DFT results

compound; space group; method; mean Rb on-site force constant [N/m]; mean Ni on-site force constant [N/m]; mean F on-site force constant [N/m]
Rb2NiF6; Fm-3m; r²SCAN+U; 38; 779; 147